Calculated properties

Calculations on CoPtNiAl3 in P4mm with MACE-MPA-0 (machine-learned potential) yield a volume of 12.7 Å³ per atom.
With OFR2, we obtain for ScTaO4 in I-4m2 (uniaxial [001] strain of -2.25%, laterally clamped) an energy relative to the unstrained cell of 4.398 meV/atom and a uniaxial stress, positive in tension of -4.405 GPa.
Calculations on LaZrB4 in P6/mmm with DFT (LDA) yield a bulk modulus of 191 GPa.
Calculations on Li5HF4 in R-3m (biaxial ε∥ = +2%, (0001) plane) with r²SCAN+rVV10 yield a volume of 8.2 Å³ per atom.
Calculations on Na4SSe in P4/mmm with B1WC yield a computed band gap of 3.19 eV.
With MACE-MPA-0 (machine-learned potential), we obtain for WCu4 in I4/mmm an elastic constant C44 of 94.99 GPa, a Poisson's ratio (Hill average) of 0.341, a longitudinal speed of sound in a polycrystal of 4.543 km/s, a transverse speed of sound in a polycrystal of 2.234 km/s and an elastic Debye temperature of 319.2 K.
With DFT-r2SCAN, we obtain for Y4AsBiSb2 in Cmmm (remark: without LO-TO splitting) a highest zone-center phonon frequency of 191 cm⁻¹.
With DFT-HSE06, we obtain for MgAgBr3 in R-3 a computed smallest direct gap of 3.951 eV.
With PET-OMat-S (machine-learned potential), we obtain for La3AuGa2 in P4/mmm (biaxial ε∥ = -0.75%, (001) plane) a lowest optical phonon at the zone centre (negative if imaginary) of 48.47 cm⁻¹.
Calculations on TaTiC in Pmmn (same cell size and shape as ZrTiC) with DFT-r2SCAN yield a density of states within about 0.2 eV of the Fermi level of 0.582 states/eV per atom, a Drude plasma energy (mean over directions) of 3.629 eV and a resistivity times mean free path, ρλ (mean over directions) of 14.09 10⁻¹⁶ Ω m².
With DFT-PBEsol, we obtain for Rh3Sn in I4/mmm a resistivity from phonons at 300 K (in the basal plane) of 43.51 μΩ cm, a resistivity from phonons at 300 K (along c) of 65.56 μΩ cm, an electron-phonon coupling constant λ of 0.776 and an electrons' mean free path at 300 K of 2.723 nm.
Calculations on Nb2PtPd in P4/mmm with DFT-PBEsol (remark: without LO-TO splitting) yield a highest zone-center phonon frequency of 245 cm⁻¹.
Calculations on HfRh in Cmcm with r²SCAN+rVV10 yield a density of states within about 0.2 eV of the Fermi level of 0.540 states/eV per atom and a mean Fermi velocity of 4.527 10⁵ m/s.
Calculations on HfMoZn4 in F-43m with rMS-RPBEl yield a volume of 14.8 Å³ per atom.
With DFT (LDA), we obtain for Ag2CuIn in I4/mmm (remark: doubtful: it includes the strain energy of another functional's geometry) a formation energy of 0.02 eV per atom.
Calculations on SrMgSSe in R3m with DFT-r2SCAN yield a volume of 23.8 Å³ per atom.